We ran r2SCAN+rVV10 on Cu2InAlTe4 (I-4) and found that its crystal density is 5.70 g cm⁻³, its signed distance to the hull of all other phases (positive above) is 2 meV per atom and its cohesive energy is 3.45 eV/atom.
When Bi3TaO7 (bismuth tantalum oxide) (P-1) is calculated with r2SCAN+rVV10, the crystal density is 8.87 g cm⁻³, the signed distance to the hull of all other phases (positive above) is 76 meV per atom and the cohesive energy is 5.16 eV/atom. Measurements on Bi3TaO7 (phase not stated) find a density of 9.327 g/cm³ (from XRD lattice parameters).
We ran r2SCAN+rVV10 on ordered SnSe0.25S0.75 (P-1) and found that its crystal density is 5.34 g cm⁻³, its signed distance to the hull of all other phases (positive above) is 4 meV per atom and its cohesive energy is 3.73 eV/atom.
When YCoSi2 (yttrium cobalt silicide) (Cmcm) is calculated with DFT (r2SCAN), the crystal density is 5.26 g cm⁻³ and the D(EF) is 0.44 per eV per atom.
When Sc4Mg3Al (P4/mmm) is calculated with DFT (r2SCAN), the crystal density is 2.62 g cm⁻³, the signed distance to the hull of all other phases (positive above) is 15 meV per atom, the cohesive energy is 3.26 eV/atom and the D(EF) is 0.74 per eV per atom.
When InSe3 (indium selenide) (P1) is calculated with rev-vdW-DF2, the crystal density is 5.07 g cm⁻³ and the signed distance to the hull of all other phases (positive above) is 57 meV per atom.
When NaGeN (P63mc) is calculated with r2SCAN+rVV10, the crystal density is 4.35 g cm⁻³, the signed distance to the hull of all other phases (positive above) is 52 meV per atom and the cohesive energy is 3.60 eV/atom.
We ran DFT (r2SCAN) on SrMg2UN4 (strontium magnesium uranium nitride) (I-42m) and found that its crystal density is 6.16 g cm⁻³, its signed distance to the hull of all other phases (positive above) is 283 meV per atom and its cohesive energy is 4.75 eV/atom.
We ran r2SCAN+rVV10 on HgAu2SiSe3S (Cm) and found that its crystal density is 7.67 g cm⁻³, its signed distance to the hull of all other phases (positive above) is 136 meV per atom and its cohesive energy is 3.23 eV/atom.
We ran DFT (r2SCAN) on Hg3SeS2 (Cc) and found that its crystal density is 7.59 g cm⁻³, its signed distance to the hull of all other phases (positive above) is 25 meV per atom and its cohesive energy is 1.86 eV/atom.
When Hf2NiGe (hafnium nickel germanide) (P21/m) is calculated with DFT (r2SCAN), the crystal density is 11.71 g cm⁻³, the signed distance to the hull of all other phases (positive above) is 39 meV per atom, the cohesive energy is 5.97 eV/atom and the D(EF) is 0.61 per eV per atom.
When Cu3SbSe3 (P212121) is calculated with r2SCAN+rVV10, the crystal density is 6.22 g cm⁻³, the signed distance to the hull of all other phases (positive above) is 36 meV per atom and the cohesive energy is 3.50 eV/atom.
When rhombohedral K2Sn2O3 is calculated with DFT (r2SCAN), the crystal density is 4.05 g cm⁻³, the signed distance to the hull of all other phases (positive above) is 5 meV per atom and the cohesive energy is 3.98 eV/atom. In the lab, it shows a density of 3.98 g/cm³ (rhombohedral).
When hexagonal perovskite Ba3MgIr2O9 is calculated with DFT (r2SCAN), the crystal density is 7.86 g cm⁻³, the signed distance to the hull of all other phases (positive above) is 6 meV per atom, the cohesive energy is 5.32 eV/atom and the D(EF) is 0.18 per eV per atom.
When intermetallic Pa3Al (I4/mmm) is calculated with DFT (r2SCAN), the crystal density is 13.14 g cm⁻³, the signed distance to the hull of all other phases (positive above) is 32 meV per atom, the cohesive energy is 5.81 eV/atom and the D(EF) is 1.59 per eV per atom.
We ran DFT (r2SCAN) on Zn2SnSe4 (zinc tin selenide) (I-42m) and found that its crystal density is 5.19 g cm⁻³, its signed distance to the hull of all other phases (positive above) is 19 meV per atom and its cohesive energy is 2.98 eV/atom.
When ordered AgI0.8Cl0.2 (R3m) is calculated with DFT (r2SCAN), the crystal density is 5.33 g cm⁻³, the signed distance to the hull of all other phases (positive above) is 21 meV per atom and the cohesive energy is 2.41 eV/atom.
We ran DFT (r2SCAN) on intermetallic TaRu2 (Pnma) and found that its crystal density is 14.11 g cm⁻³, its signed distance to the hull of all other phases (positive above) is 41 meV per atom, its cohesive energy is 7.17 eV/atom and its D(EF) is 0.62 per eV per atom.
We ran r2SCAN+U on FePtO4 (I41md) and found that its crystal density is 8.14 g cm⁻³, its signed distance to the hull of all other phases (positive above) is 30 meV per atom and its D(EF) is 0.22 per eV per atom.
We ran DFT (r2SCAN) on Ba6PdAu2 (Pnnm) and found that its crystal density is 5.09 g cm⁻³, its signed distance to the hull of all other phases (positive above) is -6 meV per atom, its cohesive energy is 3.11 eV/atom and its D(EF) is 0.63 per eV per atom.
We ran r2SCANh on In2BiP (I-42d) and found that its crystal density is 6.26 g cm⁻³ and its signed distance to the hull of all other phases (positive above) is 43 meV per atom.
When intermetallic V3Mn4Al (Pmmm) is calculated with r2SCAN+rVV10, the crystal density is 6.21 g cm⁻³, the signed distance to the hull of all other phases (positive above) is 10 meV per atom, the cohesive energy is 4.34 eV/atom and the D(EF) is 0.36 per eV per atom.
When FeSi-type RhSn is calculated with DFT (r2SCAN), the crystal density is 10.73 g cm⁻³, the signed distance to the hull of all other phases (positive above) is 26 meV per atom, the cohesive energy is 4.77 eV/atom and the D(EF) is 0.22 per eV per atom.
When scandium aluminate perovskite (Pnma) is calculated with DFT (r2SCAN), the crystal density is 4.29 g cm⁻³, the signed distance to the hull of all other phases (positive above) is 15 meV per atom and the cohesive energy is 6.80 eV/atom. Measurements on it find a density of 4.28 g/cm³ (perovskite).